{"compound": "CsVF6", "space_group": "Cmc2_1", "method": "r²SCAN+rVV10", "calculated electronic band gap [eV]": 3.72}
{"compound": "NaMg4As3", "space_group": "R-3m", "method": "r²SCAN+rVV10", "D_calc [g/cm3]": 3.13, "energy above the lowest-energy combination of other phases [meV per atom]": 23, "cohesive energy of the solid [eV atom⁻¹]": 2.96}